With r2SCAN+SOC, we obtain for boron on the carbon site (site 3 of 4) in trigonal Hf2TiC3 in P-3m1, #164 (on 1 of 24 sublattice sites) (remark: doubtful: it includes the strain energy of another functional's geometry) a substitutional energy of 1.5 eV.
With PBEsol, we obtain for nickel on the iron site in tetragonal WFeCo2 in P4/mmm, #123 (on 1 of 8 sublattice sites) (remark: doubtful: the cells may be in different spin or electronic states, so their differences needn't come from the stated change) a substitutional energy of 0.0 eV.
With LDA, we obtain for V substituting for Nb in NbMoB2 in Amm2 (1 in 7) (remark: doubtful: it includes the strain energy of another functional's geometry) a substitutional energy of 0.1 eV.
Calculations on zinc on the indium site (9-fold site) in orthorhombic La5In3O in Fmmm, #69 (on 1 of 12 sublattice sites) with HSE06 yield a substitutional energy of 0.9 eV.
With PBEsol, we obtain for bismuth on the germanium site in rhombohedral ordered Ge1.5Si1.5N4 in R3, #146 (on 1 of 6 sublattice sites) a substitutional energy of 4.6 eV.
Calculations on zinc on the aluminum site (next to 8 Al, 1 Mo, 1 Ti and 2 W) in orthorhombic TiWMoAl9 in Fmm2, #42 (on 1 of 27 sublattice sites) with r2SCAN yield a substitutional energy of -0.1 eV.
Calculations on antimony on the selenium site (next to 4 Cu) in orthorhombic ordered Cu2Te0.5Se2.5 in Pmmn, #59 (on 1 of 20 sublattice sites) with r2SCAN yield a substitutional energy of 0.9 eV.
Calculations on selenium on the chlorine site in monoclinic K4HClBr2 in P2/m, #10 (on 1 of 4 sublattice sites) with MACE-MPA-0 (machine-learned potential) yield a substitutional energy of 1.8 eV.
Calculations on manganese on the copper site in 3R beta-CuCNS in R3m, #160 (on 1 of 8 sublattice sites) with PBEsol yield a substitutional energy of 1.0 eV.
Calculations on As substituting for S (next to 1 Hf and 2 Zr) in a sheet of HfZrTaS6 (1 in 18) with BEEF-vdW yield a substitutional energy of 2.0 eV.
With MACE-MPA-0+D3(BJ) (machine-learned potential), we obtain for silicon on the germanium site in chalcopyrite CdGeAs2 (on 1 of 8 sublattice sites) a substitutional energy of -0.2 eV.
With rVV10, we obtain for Sn substituting for Ga (site 1 of 3) in InGa3S4 in R3m (1 in 12) a substitutional energy of 1.6 eV.